Computed values

ordered LaIn$_{0.25}$Ga$_{0.75}$O$_3$ [P-1]
functional: r2SCAN meta-GGA
ΔE$_f$: -3.0 eV per atom

ordered ZnSn$_{0.5}$Ge$_{0.5}$As$_2$ [I-4]
functional: BEEF-vdW
remark: doubtful: it includes the strain energy of another functional's geometry
ΔE$_f$: -0.2 eV per atom

GaAl4PSb4 [Imm2], (100) surface, 8.5 Å film
functional: DFT-LDA
electron affinity: 4.3 eV

CuCrSnSe$_4$ [Imma]
functional: PBEsol+DMFT
maximum long-time d-shell magnetic moment in the paramagnetic phase: 3.303 μ_B
maximum instantaneous local moment of a d shell: 3.513 μ_B